Simulation summary

Q: What does rMS-RPBEl give for tetragonal Lu2FeO4 (I4/mmm, tetragonal)?
A: The largest single-site spin moment (m_max) is 2.263 μ_B.

Q: What does r2SCAN+SOC give for cubic KFeTa2O6 (Fm-3m, cubic) (remark: not the ground state)?
A: The largest single-site spin moment (m_max) is 3.157 μ_B and the maximum absolute local orbital moment is 0.077 μ_B.